Simulation summary

| Formula | Space group | System | Functional | Remark | A_iso(⁴⁷Ti) [MHz] | Dipolar hyperfine constant T for ⁴⁷Ti (A∥ = a_iso + 2T) [MHz] |
|---|---|---|---|---|---|---|
| rutile titanium dioxide | P42/mnm, no. 136 | substitutional Cr on the Ti site (Cr_Ti), charge +1, spin 1/2, about C1 symmetry, nucleus: Ti with 6 O at 1.90 to 2.01 Å, 2.94 Å from the atom with the most spin | DD-PBE0 on HSE06 geometries | hardly checked against measurements for such a metal | -8.62 | -0.61 |